Computed values

6-atom Ni cluster on the hydroxylated m-HfO2 (-111) surface, with terminal and bridging OH coverages of 2.3 and 2.3 nm⁻², lowest-energy structure found, unreacted with the surface by DFT (PBEsol) (remark: the same calculation in r2SCAN+rVV10 missed its lab check) -> −E_form per atom of the adsorbed cluster, relative to isolated adatoms (positive = stable) 0.35 eV, adatom detachment energy (one atom, final state an isolated adatom) 0.64 eV, formation energy per atom relative to the bulk metal 1.69 eV, energy released per atom on forming the adsorbed cluster from free gas-phase atoms (positive if exothermic) 3.77 eV, fragmentation energy, N → 4 + 2 atoms, both fragments adsorbed 1.80 eV
SiO2(101) (α-cristobalite) with a surface hydroxyl density of 4.9 nm⁻² in the form of single silanols, etch step (*O)3SiF + HF(g) + NH3(g) → (*O)2SiF2 + *OH + NH3(g) (HF breaking the Si-O back bond, with NH3 as the proton's relay), surface area of 1.63 nm² per cell by HSE06-D3(BJ)//r²SCAN+rVV10 (remark: not checked against measurements; a proton is already shared or passed in the adsorbed state) -> total binding energy of the two co-adsorbed molecules before reaction (negative if bound) -1.59 eV
RP-type layered perovskite Sr4Zr3O10, monodomain P21/c phase under (001) epitaxial strain of -2%, referred to ideal Ruddlesden-Popper axes a ≤ b, fixed-strain response at 0 K by DFT (PBEsol) (remark: not checked against measurements; the Ruddlesden-Popper cell can't hold tilts that may lower it) -> secant permittivity along the film normal between ±1 MV/cm 24.4, out-of-plane induced polarization at 1 MV/cm 2.07 μC/cm², out-of-plane energy storage density at 1 MV/cm 1.03 J/cm³
Si–O bond cleavage by HF in the low-k organosilicate cluster model Si(CH3)(OH)2-OSiH3 in aqueous solution, explicit solvation by 4 further H2O, 1 mol dm⁻³ etchant, by an associative mechanism by ωB97M-V/C-PCM//B3LYP-D4 (remark: this method missed its lab check; in ωB97M-V/SMD it lies below a neighboring minimum, so is no barrier from that side) -> G(TS2) − G(separated reactants) for H transfer at 25 °C 56.3 kJ/mol, TS3 free energy vs. free reactants (Si-O bond rupture, 25 °C) 48.1 kJ/mol
wurtzite ZnO in P63mc, S on O's site next to a vacancy of O, net spin 1 μB at charge +1 and 0 μB at charge 0 by HISS (remark: one charge is never the lowest (negative U); this method missed its lab check) -> (+/0) defect level above the top of the valence band 2.05 eV, (+/0) defect level below the bottom of the conduction band 1.41 eV
amorphous GaZnO_x (Ga/Zn = 1/1), O atom (bonded to 4 Zn; 3.14 Å from the defect) at an O vacancy holding one H (charge +1; as H on metal; the missing O was bonded to 2 Ga and 1 Zn; nearest metals Ga at 1.8 Å, Zn at 2.1 Å, Ga at 2.8 Å, Zn at 2.9 Å and Ga at 3.2 Å) by HSE06 on r²SCAN geometries (remark: such values missed their lab check; a learned potential made the glass) -> C_Q(¹⁷O) -3.72 MHz
gaseous SnMe2(OMe)2, name: dimethoxodimethyltin by G0W0@ωB97X-D3(BJ)//ωB97X-D3(BJ) (remark: not checked against measurements) -> binding energy of the occupied level numbered 14 from the HOMO, degenerate sets counted once 21.6 eV, binding energy of the occupied level numbered 15 from the HOMO, degenerate sets counted once 22.7 eV, binding energy of the occupied level numbered 16 from the HOMO, degenerate sets counted once 29.8 eV
tetragonal P42/nmc Hf0.5Zr0.5O2 with Sc and P substituting 3.12% and 3.12% of the cations, respectively, no applied stress, one SQS realization with cell contents Hf15Zr15ScPO64 by HSE06 on r²SCAN+rVV10 geometries (remark: not checked against measurements) -> ΔE_HOMO relative to the polar Pca2_1 phase, aligned at the anions -0.25 eV, conduction band minimum relative to that of the polar Pca21 phase (aligned at the anions) 0.13 eV
amorphous SiOCN with 11% H (modelled as Si40O40N18C10H14), reaction Si-O + H2S → Si-SH + H-O of one molecule with one Si-O bond, at one 1.66 Å bond picked as typical, with the attacked Si bonded to 2 O, 1 N and 1 C, and the leaving O to 2 Si at an angle of 120° to the bond by r²SCAN+rVV10 (remark: this method missed its lab check on reaction energies; the glass is a bond-switching model; the attacked bond doesn't fully break) -> reaction energy relative to the gas-phase molecule and the pristine glass (negative = exothermic) 2.35 eV
gaseous GeF4(OMe2), name: (dimethyl ether)tetrafluorogermanium by binary-encounter-Bethe (BEB) theory on Hartree-Fock orbitals with an ωB97M-V threshold (remark: this method missed its lab check) -> peak electron-impact total ionization cross section (TICS) 12.4 Å²
BH2 on Ir(211) with 1.6 hfac nm⁻² preadsorbed, 1.82 nm² cell, hfac: hexafluoroacetylacetonate by rev-vdW-DF2 (remark: an adsorbed state may be short-lived) -> minimum adsorbate–surface B–Ir distance 2.04 Å, minimum adsorbate–surface H–Ir distance 1.80 Å, max. B-H bond length (adsorbate) 1.36 Å
wurtzite GaN in P63mc, As on N's site next to Mn on Ga's site, charge 0, spin 2, about C3v symmetry, nucleus: Ga with 4 N at 1.92 to 1.99 Å, 2.8 Å from the atom with the most spin, mean of 3 alike by PBEsol on HSE06 geometries -> CQ(⁶⁹Ga) 10.0 MHz, site spin magnetisation (Voronoi-cell integration) 0.007 electrons